Simulation summary

K3SeH (space group Pm-3m) was studied in HSE06, where its density equals 2.372 g/cm³, its mean distance to the nearest neighbour equals 2.799 Å, its lattice constant a equals 5.169 Å and its mean distance from the K site to its 2 nearest neighbours equals 2.584 Å.
Mg2CdZnSe3S (space group Amm2) was studied in r²SCAN, where its density equals 4.094 g/cm³, its mean distance to the nearest neighbour equals 2.466 Å, its lattice constant a equals 4.142 Å, its lattice constant b equals 8.303 Å, its lattice constant c equals 11.68 Å and its mean distance from Se to its 4 nearest neighbours equals 2.552 Å.